{"compound": "bare Al(111) substrate", "system": "ordered monolayer of the thiol C12H26S (R-SH → RS* + ½ H2, R = dodecyl), surface density 3.63 molecules per nm², 1 in each cell", "method": "BEEF-vdW on rev-vdW-DF2 geometries", "remark": "not checked against measurements", "bare-substrate work function [eV]": 4.28}
{"compound": "bare RuO2(110) surface", "system": "ordered monolayer of the phosphonic acid C6H7O3P (R-PO(OH)2 → RPO3H* + H*, R = phenyl, H* on a surface anion), surface density 5.1 molecules per nm², 2 in each cell", "method": "optB88-vdW on rev-vdW-DF2 geometries", "remark": "not checked against measurements; r2SCAN+rVV10's magnetism here may be an artefact; noisy by about 0.05 eV", "bare-substrate work function [eV]": 5.75}
{"compound": "bare NiAl(110) surface", "system": "ordered monolayer of the phosphonic acid C4H11O3P (R-PO(OH)2 → RPO3H* + ½ H2, R = butyl), surface density 4.33 molecules per nm², 1 in each cell", "method": "optB88-vdW on rev-vdW-DF2 geometries", "remark": "not checked against measurements; noisy by about 0.05 eV", "bare-substrate work function [eV]": 4.91}
{"compound": "bare Ir(111) substrate", "system": "ordered monolayer of the sulfonic acid C8H18O3S (R-SO3H → RSO3* + ½ H2, R = octyl), surface density 3.93 molecules per nm², 1 in each cell", "method": "BEEF-vdW on rev-vdW-DF2 geometries", "remark": "not checked against measurements", "bare-substrate work function [eV]": 5.71}
{"compound": "bare Ag(111) substrate", "system": "ordered monolayer of the thiol C6HF5S (R-SH → RS* + ½ H2, R = pentafluorophenyl), surface density 2.78 molecules per nm², 1 in each cell", "method": "optB88-vdW on rev-vdW-DF2 geometries", "remark": "not checked against measurements; noisy by about 0.05 eV", "bare-substrate work function [eV]": 4.79}
{"compound": "bare Cu(110) substrate", "system": "ordered monolayer of the carboxylic acid C19H38O2 (R-COOH → RCOO* + ½ H2, R = octadecyl), surface density 3.72 molecules per nm², 1 in each cell", "method": "rev-vdW-DF2", "remark": "not checked against measurements", "bare-substrate work function [eV]": 4.73}
{"compound": "bare Ti(0001) substrate", "system": "ordered monolayer of the phosphonic acid C12H27O3P (R-PO(OH)2 → RPO3H* + ½ H2, R = dodecyl), surface density 3.37 molecules per nm², 1 in each cell", "method": "rev-vdW-DF2", "remark": "not checked against measurements; r2SCAN+rVV10's magnetism here may be an artefact", "bare-substrate work function [eV]": 4.60}
{"compound": "bare Rh(111) substrate", "system": "ordered monolayer of the phosphonic acid C10H6F17O3P (R-PO(OH)2 → RPO3* + H2, R = 1H,1H,2H,2H-perfluorodecyl), surface density 2.3 molecules per nm², 1 in each cell", "method": "optB88-vdW on rev-vdW-DF2 geometries", "remark": "not checked against measurements; noisy by about 0.05 eV", "bare-substrate work function [eV]": 5.47}